Computed values

crystal & space group & system & method & result \\
\hline
InAlS2Se & Cmc2_1 & free-standing 2D crystal, 2 ML & r2SCAN+D3(BJ) & conduction band minimum below the vacuum level 4.5 eV \\
SrIn5 & Cmmm & - & HISS & D(E) averaged from about 0.2 eV below to about 0.2 eV above EF 0.323 states/eV per atom \\
Hf6FeGe2 & P31m & neutral Fe-on-Ge antisite, 27-atom cell & r2SCAN & D(E) averaged from about 0.4 eV below to about 0.4 eV above EF 0.928 states/eV per atom \\
KV2Br6 & P-31m & - & SevenNet-0 (machine-learned potential) & incompressibility 15 GPa \\